## a-HfO₂ slab with 6.7 surface OH per nm², reaction SiH3(nBu) → SiH2(nBu)* + H* (with one of the surface's OH pulled off it and onto the Si in the product's settled form, so that the unit has no bond to the surface; SiH3(nBu) = butylsilane), lateral cell area 1.19 nm², under 10 Pa of gas
transition-state theory on rev-vdW-DF2//r²SCAN+rVV10 results
remark: this method missed its lab check on sticking probabilities; a product has no bond to the surface, and might desorb; one patch of a glass that a learned potential made; the product can fall back, so it assumes a further step that takes 1 s; with estimated vibrations
log10 of the net rate per site in s⁻¹, ignoring competing reactions (150 °C): -13.7
log10 of the net rate per site in s⁻¹, ignoring competing reactions (250 °C): -14.0
log10 of the net rate per site in s⁻¹, ignoring competing reactions (350 °C): -14.2
log10 of the net rate per site in s⁻¹, ignoring competing reactions (450 °C): -14.3